orthorhombic ZrSI (Pmmn), start: r²SCAN; G0W0@r2SCAN; quasiparticle weight Z at the Fermi level by G0W0 from r2SCAN 0.64; narrowing of the bands at the Fermi level by G0W0 from r2SCAN -1 %; occupied bandwidth by G0W0 from r2SCAN 1.23 eV